Simulation summary

formula	system	theory	mean Si–N anchoring bond length, pre-kick [Å]	pre-recoil Si–O bond distance between the kicked species and the surface [Å]	net atomic charge from Bader analysis of the Si atom about to be kicked [e]	pre-recoil average Bader net charge of the nitrogen atoms bonded to it [e]	pre-recoil average Bader net charge of the oxygen atoms bonded to it [e]
Si$_3$N$_4$(10$\bar{1}$0) (β), bare then modified, 2 N ⟶ 3 O at 0.8 nm⁻²	recoil ejection of Si from the surface, kick along the outward normal to the Si atom, which has 3 Si-N and 1 Si-O bonds to the surface and lies 2.20 Å below the highest atom, 1.32 nm² cell at 0 K	r2SCAN meta-GGA	1.73	1.63	3.11	-2.30	-1.62